DFT results

According to harmonic transition-state theory on optB88-vdW//rev-vdW-DF2, the elementary step MoO2F2* → MoO2F* + F* on NH-covered Mo(110) with 10.7 preadsorbed NH per nm² (cell cross-section 1.12 nm^2) (remark: the same calculation in rev-vdW-DF2 missed its lab check on clean surfaces' barriers; the layer rearranges into a higher form than its reference, and a lower one may exist; the barrier may be too high, as the path starts above the reactants' lowest state; may be too fast, as any rise to the separated fragments isn't counted) has a log10 of the rate constant of the forward reaction in s⁻¹ at 200 °C of 3.4, a log10 of the rate constant of the forward reaction in s⁻¹ at 300 °C of 5.1 and a log10 of the rate constant of the forward reaction in s⁻¹ at 400 °C of 6.3.

According to harmonic transition-state theory on r2SCAN+rVV10//rev-vdW-DF2, the reaction SiH3N(CH3)2* → N(CH3)2* + SiH3* on Si-terminated MnP-type RhSi(011) (axes b < a < c) precovered with 3.8 PF3 per nm² (cell cross-section 1.58 nm^2) (remark: the same calculation in rev-vdW-DF2 missed its lab check on clean surfaces' barriers; the layer rearranges into a higher form than its reference, and a lower one may exist; an adsorbed state may be short-lived; it may split as it lands; the barrier may be far too high, as the path may not begin at the reactant's lowest pose; only an estimate, as no saddle converged; may be too fast, as any rise to the separated fragments isn't counted) has a log10 of the rate constant of the forward reaction in s⁻¹ at 200 °C of 9.7, a log10 of the rate constant of the forward reaction in s⁻¹ at 300 °C of 10.2 and a log10 of the rate constant of the forward reaction in s⁻¹ at 400 °C of 10.6.

At the harmonic transition-state theory on optB88-vdW//rev-vdW-DF2 level, AlH(CH3)2* → Al(CH3)2* + H* on Al/Ni-terminated NiAl(110) with 1.2 iPr-amd per nm² (1.64 nm² cell, iPr-amd: N,N'-diisopropylacetamidinate) (remark: the same calculation in rev-vdW-DF2 missed its lab check on clean surfaces' barriers) shows a log10 of the rate constant of the forward reaction in s⁻¹ at 200 °C of 12.4, a log10 of the rate constant of the forward reaction in s⁻¹ at 300 °C of 12.5, a log10 of the rate constant of the forward reaction in s⁻¹ at 400 °C of 12.6, a log10 kb (s⁻¹ per site, unit coverages) at 300 °C of 11.2 and a log10 of the reactive sticking coefficient at 300 °C, neglecting site blocking by the layer of 0.0.

At the harmonic transition-state theory on RPBE//rev-vdW-DF2 level, scission of surface-bound CNH2 into surface-bound NH2 and a carbon adatom on the Si/Ti termination of Ti5Si3(0001) (remark: the program warned about an electronic state; a lower path, on which other bonds change too, may exist) shows a log10 of the rate constant of the forward reaction in s⁻¹ at 200 °C of 1.5, a log10 of the rate constant of the forward reaction in s⁻¹ at 300 °C of 3.6 and a log10 of the rate constant of the forward reaction in s⁻¹ at 400 °C of 5.1.

According to harmonic transition-state theory on rev-vdW-DF2, the dissociation of adsorbed SiHCl3 into adsorbed SiCl3 and H on CO-precovered Co/Si-terminated CoSi(100) (3.4 CO/nm²) (cell cross-section 1.17 nm^2) (remark: this method missed its lab check on clean surfaces' barriers; an adsorbed state may be short-lived; an earlier saddle may be higher; may be too fast, as any rise to the separated fragments isn't counted) has a log10 of the rate constant of the forward reaction in s⁻¹ at 200 °C of 7.0, a log10 of the rate constant of the forward reaction in s⁻¹ at 300 °C of 7.9 and a log10 of the rate constant of the forward reaction in s⁻¹ at 400 °C of 8.6.

According to harmonic transition-state theory on r2SCAN+rVV10//rev-vdW-DF2, the reaction Ru(acac)2* + H* → Ru(acac)* + Hacac* on Al/Ru-terminated RuAl(110) (Hacac: acetylacetone (enol), acac: acetylacetonate) (remark: the same calculation in rev-vdW-DF2 missed its lab check on barriers; the saddle is only one stage's, and another may be higher; DFT didn't follow the whole path; the slab's lower magnetic state isn't used) has a log₁₀(k1/s⁻¹), forward step, per site with θ = 1 for each adsorbed reactant, T = 200 °C of -13.7, a log₁₀(k1/s⁻¹), forward step, per site with θ = 1 for each adsorbed reactant, T = 300 °C of -9.0, a log₁₀(k1/s⁻¹), forward step, per site with θ = 1 for each adsorbed reactant, T = 400 °C of -5.7 and a log10 kb (s⁻¹ per site, unit coverages) at 300 °C of -1.2.

According to harmonic transition-state theory on rev-vdW-DF2, dissociation of adsorbed SiH3CH3 into adsorbed CH3 and SiH3 on Si/Ti-terminated C54-TiSi2(131) (axis setting a < b < c) (remark: this method missed its lab check on barriers; a lower path, on which other bonds change too, may exist) has a log10 of the rate constant of the forward reaction in s⁻¹ at 200 °C of 0.2, a log10 of the rate constant of the forward reaction in s⁻¹ at 300 °C of 2.3, a log10 of the rate constant of the forward reaction in s⁻¹ at 400 °C of 3.7, a log10 kb (s⁻¹ per site, unit coverages) at 300 °C of -0.5 and a log10 of the reaction probability per gas-surface collision at 300 °C of -4.0.

At the harmonic transition-state theory on RPBE//rev-vdW-DF2 level, iodine loss from adsorbed CH3I (CH3I* → CH3* + I*) on the Ni/Si-terminated NiSi(010) slab with bulk axes b < a < c shows a log10 of the rate constant of the forward reaction in s⁻¹ at 200 °C of 3.2, a log10 of the rate constant of the forward reaction in s⁻¹ at 300 °C of 4.7, a log10 of the rate constant of the forward reaction in s⁻¹ at 400 °C of 5.8, a log10 kb (s⁻¹ per site, unit coverages) at 300 °C of -8.7 and a log10 of the reaction probability per gas-surface collision at 300 °C of -10.5.

According to harmonic transition-state theory on RPBE//rev-vdW-DF2, the reaction Mo((CH3)3CN)(N(CH3)2)2* → Mo((CH3)3CN)(N(CH3)2)* + N(CH3)2* on Si-terminated Mo5Si3(110) (remark: the barrier may be too low, as DFT didn't follow the whole path) has a log10 of the rate constant of the forward reaction in s⁻¹ at 200 °C of 13.0, a log10 of the rate constant of the forward reaction in s⁻¹ at 300 °C of 13.1 and a log10 of the rate constant of the forward reaction in s⁻¹ at 400 °C of 13.1.

At the harmonic transition-state theory on rev-vdW-DF2 level, the reaction WOCl4* → WOCl3* + Cl* on Si-terminated tetragonal WSi2(112) precovered with 12.1 O per nm² (1.24 nm² cell) (remark: this method missed its lab check on clean surfaces' barriers; the surface itself rearranges; it may split as it lands; the barrier may be far too high, as the path may not begin at the reactant's lowest pose; the layer rearranges into a higher form than its reference, and a lower one may exist; may include a further rebuilding of the surface; a lower path, on which other bonds change too, may exist) shows a log10 of the rate constant of the forward reaction in s⁻¹ at 200 °C of -4.9, a log10 of the rate constant of the forward reaction in s⁻¹ at 300 °C of -2.0 and a log10 of the rate constant of the forward reaction in s⁻¹ at 400 °C of 0.0.

At the harmonic transition-state theory on optB88-vdW//rev-vdW-DF2 level, Mo(NH3)I3* → Mo(NH2)I3* + H* on the Mo/N-terminated β-Mo2N(001) surface (remark: the same calculation in rev-vdW-DF2 missed its lab check on barriers; close to its periodic image, so may depend on the cell's size; only an estimate, as no saddle converged) shows a log10 of the rate constant of the forward reaction in s⁻¹ at 200 °C of 7.2, a log10 of the rate constant of the forward reaction in s⁻¹ at 300 °C of 8.2 and a log10 of the rate constant of the forward reaction in s⁻¹ at 400 °C of 8.9.

At the harmonic transition-state theory on RPBE//rev-vdW-DF2 level, Zn(C2H5)2_ads + WO2Cl2_ads → Zn(C2H5)2Cl_ads + WO2Cl_ads over W(110) (remark: a pose with a barely broken bond is lower; the path's real top is probably higher; only an estimate, as no saddle converged) shows a log₁₀(k1/s⁻¹), forward step, per site with θ = 1 for each adsorbed reactant, T = 200 °C of -9.3, a log₁₀(k1/s⁻¹), forward step, per site with θ = 1 for each adsorbed reactant, T = 300 °C of -5.4 and a log₁₀(k1/s⁻¹), forward step, per site with θ = 1 for each adsorbed reactant, T = 400 °C of -2.6.

At the harmonic transition-state theory on RPBE//rev-vdW-DF2 level, Rh(acac)2 + O → Rh(acac) + CH3C(O)2CHC(CH3)O, all adsorbed on Rh(100) (acac: acetylacetonate) (remark: the barrier may be too low, as DFT didn't follow the whole path; DFT didn't follow the whole path) shows a log₁₀(k1/s⁻¹), forward step, per site with θ = 1 for each adsorbed reactant, T = 200 °C of 2.1, a log₁₀(k1/s⁻¹), forward step, per site with θ = 1 for each adsorbed reactant, T = 300 °C of 4.2, a log₁₀(k1/s⁻¹), forward step, per site with θ = 1 for each adsorbed reactant, T = 400 °C of 5.8 and a log10 kb (s⁻¹ per site, unit coverages) at 300 °C of 6.4.

According to harmonic transition-state theory on optB88-vdW//rev-vdW-DF2, the reaction CO2* → CO* + O* on Ru(10-15) precovered with 8.9 CO per nm² (cell cross-section 1.35 nm^2) (remark: the same calculation in rev-vdW-DF2 missed its lab check on clean surfaces' barriers; the layer rearranges into a higher form than its reference, and a lower one may exist; the search may have missed a lower arrangement of the layer) has a log10 of the rate constant of the forward reaction in s⁻¹ at 200 °C of 6.0, a log10 of the rate constant of the forward reaction in s⁻¹ at 300 °C of 7.3, a log10 of the rate constant of the forward reaction in s⁻¹ at 400 °C of 8.2 and a log10 kb (s⁻¹ per site, unit coverages) at 300 °C of 3.8.

At the harmonic transition-state theory on optB88-vdW//rev-vdW-DF2 level, the reaction Cu(hfac)(vtms)* → Cu(vtms)* + hfac* on Al/Cu-terminated θ-CuAl2(101) (hfac: hexafluoroacetylacetonate, vtms: vinyltrimethylsilane, SiC5H12) (remark: the same calculation in rev-vdW-DF2 missed its lab check on barriers) shows a log10 of the rate constant of the forward reaction in s⁻¹ at 200 °C of 12.0, a log10 of the rate constant of the forward reaction in s⁻¹ at 300 °C of 12.1, a log10 of the rate constant of the forward reaction in s⁻¹ at 400 °C of 12.2 and a log10 of the reaction probability per gas-surface collision at 300 °C of 0.0.

According to harmonic transition-state theory on optB88-vdW//rev-vdW-DF2, the dissociation of adsorbed HI into adsorbed H and I on Ir(111) with 7.8 preadsorbed CO per nm² (cell cross-section 1.03 nm^2) (remark: the same calculation in rev-vdW-DF2 missed its lab check on clean surfaces' barriers; the layer rearranges into a higher form than its reference, and a lower one may exist; an adsorbed state may be short-lived; the saddle is mainly another motion than the bond's breaking) has a log10 of the rate constant of the forward reaction in s⁻¹ at 200 °C of 11.7, a log10 of the rate constant of the forward reaction in s⁻¹ at 300 °C of 11.9 and a log10 of the rate constant of the forward reaction in s⁻¹ at 400 °C of 12.0.